Computed values

compound; symmetry; theory; shear modulus (Hill average) [GPa]; Young's modulus (Hill average) [GPa]; elastic constant C11 [GPa]; elastic constant C12 [GPa]; elastic constant C13 [GPa]; elastic constant C33 [GPa]
Pt2Zn4AlSi; P-6m2; SevenNet-l3i5 (machine-learned potential); 19.75; 56.41; 173.9; 140.8; 96.86; 167.9